{"formula": "Ca₄Pb₃BaTe₈", "sg": "I4/mmm, tetragonal", "xc": "r2SCAN meta-GGA", "electron effective mass m* [m_0]": 0.15}
{"formula": "Ag2Al2SSe3", "sg": "C2", "xc": "WC", "electron effective mass m* [m_0]": 0.16}
{"formula": "Sn₂GeS₂Se₄", "sg": "C2/m, monoclinic", "xc": "r²SCAN+D3(BJ)-ATM", "remark": "doubtful", "electron effective mass m* [m_0]": 0.27}
{"formula": "ordered AgAlTe₀.₅Se₁.₅", "sg": "Fmm2, orthorhombic", "xc": "r2SCAN meta-GGA", "electron effective mass m* [m_0]": 0.15}
{"formula": "Cs₂Te₃", "sg": "Cmc2₁, orthorhombic", "xc": "mBJ", "electron effective mass m* [m_0]": 0.44}
{"formula": "ZrSn₂F₈", "sg": "C2/m, monoclinic", "case": "ultrathin sheet, 2 monolayers", "xc": "rVV10", "remark": "doubtful", "electron effective mass m* [m_0]": 2.00}
{"formula": "InAuTe₂", "sg": "P2₁, monoclinic", "xc": "optB88-vdW", "electron effective mass m* [m_0]": 0.30}
{"formula": "ordered Lu₂Zr₁.₅Ti₀.₅O₇", "sg": "R3̄m, rhombohedral", "xc": "OFR2", "electron effective mass m* [m_0]": 0.63}
{"formula": "Cs2KMoCl6", "sg": "Fm-3m", "xc": "DFT (PBEsol)", "electron effective mass m* [m_0]": 1.77}
{"formula": "NbRbI₆", "sg": "R3̄, rhombohedral", "xc": "DFT (PBEsol)", "remark": "doubtful", "electron effective mass m* [m_0]": 1.09}
{"formula": "AgK₂Br₅", "sg": "I4mm, tetragonal", "xc": "HSE06 hybrid DFT", "electron effective mass m* [m_0]": 0.40}
{"formula": "LaHCl₂", "sg": "R3m, rhombohedral", "xc": "r²SCAN+D3(BJ)", "electron effective mass m* [m_0]": 3.32}
{"formula": "InTlK₄Cl₆", "sg": "C2/m, monoclinic", "xc": "DFT-LDA", "electron effective mass m* [m_0]": 0.59}
{"formula": "AlGa₂B₂As₅", "sg": "R3m, rhombohedral", "xc": "HSE06 hybrid DFT", "electron effective mass m* [m_0]": 0.23}
{"formula": "ScKSeTe", "sg": "R3m, rhombohedral", "xc": "AM05", "electron effective mass m* [m_0]": 0.67}
{"formula": "HfZnMgO₄", "sg": "Cm, monoclinic", "xc": "MS-B86bl", "electron effective mass m* [m_0]": 0.41}
{"formula": "ZrHfN₂O", "sg": "I4mm, tetragonal", "xc": "DFT-LDA", "remark": "doubtful", "electron effective mass m* [m_0]": 0.32}
{"formula": "ordered Cd₀.₈Zn₀.₂Se₀.₂Te₀.₈", "sg": "I4̄m2, tetragonal", "xc": "r²SCAN+SOC", "electron effective mass m* [m_0]": 0.09}
{"formula": "LaBaNO", "sg": "R3m, rhombohedral", "xc": "TM", "electron effective mass m* [m_0]": 0.73}
{"formula": "Sb₂SSeI₂", "sg": "Pm, monoclinic", "xc": "rVV10", "electron effective mass m* [m_0]": 0.22}
{"formula": "Ra₂AsI", "sg": "R3̄m, rhombohedral", "xc": "r2SCAN meta-GGA", "electron effective mass m* [m_0]": 0.46}
{"formula": "SnZrS₄", "sg": "C2/m, monoclinic", "case": "ultrathin sheet, number of layers: 1", "xc": "r²SCAN+rVV10", "electron effective mass m* [m_0]": 0.87}
{"formula": "RhAsTe", "sg": "Pca2₁, orthorhombic", "xc": "DFT (PBEsol)", "electron effective mass m* [m_0]": 1.43}
{"formula": "ordered W₀.₄Mo₀.₆S₀.₄Se₁.₆", "sg": "Cm, monoclinic", "xc": "optB88-vdW", "remark": "doubtful", "electron effective mass m* [m_0]": 0.73}
{"formula": "Ca₆Si₂SO", "sg": "C2/m, monoclinic", "xc": "HSEsol", "electron effective mass m* [m_0]": 0.25}
{"formula": "Cu₂Ba₂SSe₂", "sg": "P1̄, triclinic", "xc": "DFT (PBEsol)", "remark": "doubtful: it relaxed to a cell whose proportions differ from the given one's by over 8%", "electron effective mass m* [m_0]": 0.29}
{"formula": "ordered Mg₀.₅Cd₀.₅S", "sg": "Cm, monoclinic", "xc": "HSE06 hybrid DFT", "electron effective mass m* [m_0]": 0.23}
{"formula": "BiIn₂Pd₄Zr₄Sb", "sg": "I4̄, tetragonal", "xc": "r2SCAN meta-GGA", "remark": "doubtful", "electron effective mass m* [m_0]": 0.56}
{"formula": "TeSe₂", "sg": "C2/m, monoclinic", "case": "ultrathin sheet, number of layers: 1", "xc": "DFT-LDA", "electron effective mass m* [m_0]": 0.29}
{"formula": "Cd₂CaSrP₃", "sg": "Cm, monoclinic", "xc": "DFT (PBEsol)", "electron effective mass m* [m_0]": 0.22}
{"formula": "Ba2SrCaO4", "sg": "P4/mmm", "xc": "HSE06 hybrid DFT", "electron effective mass m* [m_0]": 0.51}
{"formula": "ordered RbKAgAs₀.₇₅P₀.₂₅", "sg": "Cm, monoclinic", "xc": "r2SCAN meta-GGA", "electron effective mass m* [m_0]": 0.45}